- short-circuited Ru(0001)/Hf₀.₅Zr₀.₅O₂(111)/Ru(0001) capacitor with a polar Pca2_1 film, 6 cation planes thick, ordered alloy, hcp Ru strained to fit the film, abrupt single-domain model, polarization counted from cubic fluorite, polarized from bottom to top, with one O vacancy just under cation plane 6 from the bottom (by its place in the cubic fluorite), on a site that is fourfold in the bulk, one per 45 Å², neutral cell: PBEsol with a finer k-mesh on r²SCAN+rVV10 geometries (remark: not checked against measurements; the vacancy moved to another sort of site, and these values are for that one) vacancy formation energy (relative to O2 at 0 K, uncorrected) 3.79 eV
- non-crystalline In-Ga oxide of metal composition In:Ga = 3:1, In atom (bonded to 6 O at 2.11 to 2.29 Å) (the higher in coupling of 2 such), defect-free, quenched sample 5: LAK on r²SCAN geometries (remark: such values missed their lab check, which had only other elements; a learned potential made the glass; the sign means little, as η is near 1) quadrupole coupling C_Q of ¹¹⁵In 150 MHz
- a-Si:H with 10 at.% H (H₁₂Si₁₀₈ model), reaction Si-H + CH3OH → Si-OCH3 + H2 of one molecule with one Si-H bond, at one 1.5 Å bond picked as typical, with the attacked Si bonded to H at 1.50, Si at 2.33, Si at 2.35 and Si at 2.48 Å, and the leaving H to 1 Si: PBE0-D3(BJ) on r²SCAN+rVV10 geometries (remark: a learned potential made the glass; the highest of 2 saddles) calculated gap of the cell at Γ (at the transition state) 1.81 eV
- periclase (magnesium oxide), pair made of aluminum on the magnesium site and titanium on the magnesium site, charge +1, spin 1, about C2v symmetry, nucleus: O with 1 Al at 1.96 Å, 4 Mg at 2.08 to 2.30 Å and 1 Ti at 2.16 Å, 2.16 Å from the atom with the most spin, mean of 2 alike: DD-PBE0 on HSE06 geometries isotropic ¹⁷O hyperfine coupling a 1.43 MHz, axial ¹⁷O hyperfine coupling b (A∥ = a + 2b) 1.00 MHz, quadrupole coupling eQVzz/h of ¹⁷O -1.38 MHz, net spin on the atom (in its Voronoi cell) 0.038 electrons